Computed values

Ga3PAs2 (P3m1)
functional: PET-OMAD-S (machine-learned potential)
volume: 22 A^3/atom

gallium(III) nitride (P-6m2, No. 187)
functional: revTPSS
electronic DOS in a window of about ±0.2 eV centered on the Fermi energy: 0.244 states/eV per atom
average band velocity magnitude at EF: 5.111 10⁵ m/s
relative energy vs. the wurtzite polymorph: 845.2 meV atom⁻¹

tetralithium orthosilicate (Cmcm, No. 63)
functional: GGA-PBEsol
E_form: -2.4 eV atom⁻¹
measured: Li4SiO4 (P21/m): formation enthalpy = -552.5 kcal/mol (298 K, crystalline, from the elements)

Pb2HfZrO6 (I4/m)
functional: SevenNet-0 (machine-learned potential)
remark: without LO-TO splitting
maximum zone-center phonon frequency (no LO-TO splitting): 767 cm^-1

A15 IrNb3
functional: r²SCAN
remark: without LO-TO splitting
maximum zone-center phonon frequency (no LO-TO splitting): 301 cm^-1

ZnHgS2 (P3m1, No. 156)
functional: GGA-PBE
remark: without LO-TO splitting
maximum zone-center phonon frequency (no LO-TO splitting): 307 cm^-1

Ru3Se4, 2D sheet, in the Mo3Se4 lattice
functional: GGA-PBEsol
vacuum work function: 4.0 eV

wurtzite cuprous chloride (P63mc, No. 186)
functional: r²SCAN
theoretical band gap: 1.0 eV
measured: CuCl (γ): band gap = 3.4 eV (direct)